Simulation summary

| Crystal | Symmetry | System | Method | Remark | Isotropic part of the ²⁹Si hyperfine tensor [MHz] | Anisotropic HF interaction constant b for ²⁹Si (defined by A∥ = a + 2b) [MHz] |
|---|---|---|---|---|---|---|
| 4H-SiC | P63mc | interstitial Mo, 4H polytype, charge +2, spin 1, about Cs symmetry, nucleus: Si with 4 C at 1.77 to 2.07 Å and 1 Mo at 2.20 Å, 2.2 Å from the atom with the most spin | PBEsol on HSE06 geometries | the ground state is unsure; the isotropic part lacks core polarization | 7.89 | -0.77 |
| diamond cubic Si | - | indium substitutional complexed with a sulfur substitutional (In_Si–S_Si), charge 0, spin 1/2, about C3v symmetry, nucleus: Si with 4 Si at 2.35 to 2.37 Å, 3.76 Å from the atom with the most spin, mean of 6 alike | PBEsol on HSE06 geometries | probably depends on the cell's size; the isotropic part lacks core polarization | -15.8 | -0.79 |